r²SCAN+rVV10 run on F-doped 2H-MoS2 (P63/mmc) with 2.08% of S sites substituted (7.7×10²⁰ cm⁻³), bulk layered crystal, periodic array of neutral dopants, at the undoped r2SCAN+rVV10 lattice, a competing form, site symmetry 3m (remark: not checked against measurements) finished: energy relative to the preferred form with site symmetry m = 0.22 eV, mean nearest-neighbor distance of F = 2.261 Å, displacement of F from the lattice site = 0.25 Å, magnetic moment per dopant = 0.94 μB
r2SCAN run on Te-doped 4H-SiC (P6₃mc, 0.781% of C sites substituted, 3.8×10²⁰ cm⁻³), periodic array of neutral dopants, site beside 4 Si (hexagonal), at the undoped r2SCAN lattice, lowest competing form, moved to the site beside 4 Si (quasi-cubic), site symmetry m (remark: not checked against measurements) finished: energy relative to the preferred form with site symmetry m = 0.18 eV, mean nearest-neighbor distance of Te = 2.393 Å, shortest nearest-neighbor distance of Te = 2.352 Å, longest nearest-neighbor distance of Te = 2.505 Å, displacement of Te from the lattice site = 0.16 Å
r2SCAN run on ZnO:P (P63mc, [P] = 1.2×10²¹ cm⁻³, 2.78% of Zn sites), periodic array of neutral dopants, at the undoped r2SCAN lattice, lowest competing form, site symmetry 3m (remark: not checked against measurements) finished: energy relative to the preferred form with site symmetry m = 0.15 eV, mean nearest-neighbor distance of P = 1.567 Å, shortest nearest-neighbor distance of P = 1.567 Å, longest nearest-neighbor distance of P = 1.568 Å, displacement of P from the lattice site = 0.01 Å